Simulation summary

Task: estimate the PBEsol on r²SCAN+rVV10 geometries result for a ferroelectric o-phase (Pca21) HfO2 (111) layer between two grounded Ru (0001) contacts (6 cation planes thick, hcp Ru strained to fit the film, abrupt single-domain model, polarization counted from cubic fluorite, with 1/2 O added and 1/2 H added for each outermost cation at its top interface, polarized toward the top interface) (remark: not checked against measurements; includes any change in the interface's reconstruction).
Answer: reaction energy for hydroxylating the stoichiometric interface from O2 and H2 at 0 K, uncorrected -3.09 eV per OH added